Simulation summary

Calculations on the orthorhombic La1 P5 Y4 (001) surface (Immm) (film thickness 10.0 Å) with optB88-vdW (remark: doubtful: it includes the strain energy of another functional's geometry) yield a surface energy σ of 1.74 J/m^2.
Calculations on the tetragonal Ag5 Zr1 (110) surface (P4/mmm) (film thickness 8.3 Å) with PBEsol yield a surface energy σ of 1.32 J/m^2.
Calculations on the orthorhombic Mg1 Pd4 Pt1 (010) surface (Cmmm) (film thickness 11.6 Å) with HISS (remark: doubtful: it includes the strain energy of another functional's geometry) yield a surface energy σ of 1.45 J/m^2.
With PET-MAD-S 1.6 (machine-learned potential), we obtain for the hexagonal Pd1 Se2 Zr6 (10-10) surface (P-62m) (film thickness 12.9 Å) a surface energy σ of 1.24 J/m^2.
With LDA, we obtain for the rhombohedral Au1 Ni1 Pd2 (10-10) surface (R-3m) (film thickness 6.4 Å) (remark: doubtful: it includes the strain energy of another functional's geometry) a surface energy σ of 2.05 J/m^2.
Calculations on the orthorhombic nickel arsenic sulfide (010) surface (Pca2$_1$) (film thickness 16.8 Å) with LDA (remark: doubtful: it includes the strain energy of another functional's geometry) yield a surface energy σ of 1.04 J/m^2.
With vdW-DF2, we obtain for the tetragonal Sc3 Zr1 (110) surface (P4/mmm) (film thickness 4.5 Å) (remark: doubtful: it includes the strain energy of another functional's geometry) a surface energy σ of 1.03 J/m^2.
With PET-OMat-S (machine-learned potential), we obtain for the hexagonal Zn3 Zr1 (0001) surface (P6$_3$/mmc) (film thickness 6.5 Å) a surface energy σ of 1.37 J/m^2.
With SevenNet-0 (machine-learned potential), we obtain for the rhombohedral N1 Sc2 (11-20) surface (R-3m) (film thickness 8.0 Å) a surface energy σ of 1.55 J/m^2.
Calculations on the rhombohedral Ag1 Cr1 Te2 (10-10) surface (R-3m) (film thickness 3.4 Å) with HSE06 (remark: doubtful: it includes the strain energy of another functional's geometry) yield a surface energy σ of 0.49 J/m^2.
Calculations on the trigonal Ba2 H2 Se1 (10-11) surface (P-3m1) (film thickness 17.3 Å) with LDA (remark: doubtful: it includes the strain energy of another functional's geometry) yield a surface energy σ of 0.74 J/m^2.
Calculations on the hexagonal Ba1 In1 Rh2 (10-10) surface (P6$_3$/mmc) (film thickness 8.0 Å) with HISS (remark: doubtful: it includes the strain energy of another functional's geometry) yield a surface energy σ of 1.15 J/m^2.
With PBEsol, we obtain for the tetragonal Co3 Ta1 (100) surface (I4/mmm) (film thickness 7.2 Å) a surface energy σ of 3.27 J/m^2.
Calculations on the orthorhombic Ca1 Cu2 In1 (001) surface (Pmma) (film thickness 21.5 Å) with PET-OMat-S (machine-learned potential) yield a surface energy σ of 0.56 J/m^2.
With PET-OMat-S (machine-learned potential), we obtain for the orthorhombic Fe2 Pt5 Rh2 (001) surface (Fmmm) (film thickness 11.5 Å) a surface energy σ of 2.15 J/m^2.
With LDA, we obtain for the (100) surface of Mg2ScSn3 (Cmmm) (6.7 Å film) (remark: doubtful: it includes the strain energy of another functional's geometry) a surface energy σ of 0.86 J/m^2.
With r2SCAN+SOC, we obtain for the (110) surface of Sc4AgZn5 (P4/mmm) (9.3 Å film) (remark: doubtful: it includes the strain energy of another functional's geometry) a surface energy σ of 1.28 J/m^2.
Calculations on the tetragonal Nb1 Sn1 Y1 (100) surface (P4/nmm) (film thickness 8.3 Å) with r2SCAN+rVV10 yield a surface energy σ of 1.70 J/m^2.
With HSE12s, we obtain for the orthorhombic La2 Mg1 (001) surface (Cmcm) (film thickness 8.6 Å) (remark: doubtful: it includes the strain energy of another functional's geometry) a surface energy σ of 0.81 J/m^2.
With mBEEF, we obtain for the monoclinic Cr1 Ta5 (110) surface (C2/m) (film thickness 9.1 Å) (remark: doubtful: it includes the strain energy of another functional's geometry) a surface energy σ of 2.69 J/m^2.
With r2SCAN, we obtain for the (11-20) surface of InAl4As4Sb (R3m) (6.2 Å film) a surface energy σ of 0.74 J/m^2.
With HSE06, we obtain for the orthorhombic Al1 Ti3 Zn1 (010) surface (Cmcm) (film thickness 10.3 Å) (remark: doubtful: it includes the strain energy of another functional's geometry) a surface energy σ of 2.64 J/m^2.
With r2SCAN+rVV10, we obtain for the monoclinic Au1 Cd1 K1 S2 (010) surface (P2/c) (film thickness 5.3 Å) a surface energy σ of 0.67 J/m^2.
With MACE-MPA-0 (machine-learned potential), we obtain for the (11-20) surface of AgSnBi (R-3m) (9.0 Å film) a surface energy σ of 0.36 J/m^2.
With MACE-MPA-0 (machine-learned potential), we obtain for the NiAs-type niobium monosulfide (11-20) surface (film thickness 4.9 Å) a surface energy σ of 1.00 J/m^2.
Calculations on the (010) surface of Sr2InReO6 (P21/c) (11.5 Å film) with MACE-MPA-0 (machine-learned potential) yield a surface energy σ of 1.02 J/m^2.
With r2SCAN, we obtain for the orthorhombic Ba1 In4 Zn1 (110) surface (Cmcm) (film thickness 9.0 Å) a surface energy σ of 0.53 J/m^2.
With r2SCAN, we obtain for the tetragonal Ga1 Pt2 Sb1 Zr2 (110) surface (I-42d) (film thickness 8.8 Å) a surface energy σ of 1.82 J/m^2.
With PET-OMat-S (machine-learned potential), we obtain for the (100) surface of Mg3PdCu (Cmcm) (8.9 Å film) a surface energy σ of 0.92 J/m^2.
Calculations on the orthorhombic Cd2 Se3 Zn1 (110) surface (Cmc2$_1$) (film thickness 8.2 Å) with r2SCAN yield a surface energy σ of 0.32 J/m^2.
Calculations on the rhombohedral Al2 Co3 Ga2 (0001) surface (R-3m) (film thickness 19.2 Å) with PBEsol yield a surface energy σ of 1.58 J/m^2.
Calculations on the (100) surface of VGe2 (I4/mmm) (6.5 Å film) with PET-OMat-S (machine-learned potential) yield a surface energy σ of 1.51 J/m^2.